- magnesium monoxide, gallium-sodium pair (Ga_Mg–Na_Mg), in its lowest form at each charge: HSE06 (remark: the pair may not be bound; not checked against measurements) lowest of the three principal elastic dipole components, charge -2, Fermi level pinned to the VBM (positive = lattice dilation) 20.9 eV, intermediate principal value of the force dipole tensor (elastic dipole, positive for dilation of the crystal) in the -2 charge state, EF at the valence band top 22.6 eV, largest principal value of the elastic dipole tensor in charge state -2 with the Fermi level at the VBM (positive for lattice expansion) 24.3 eV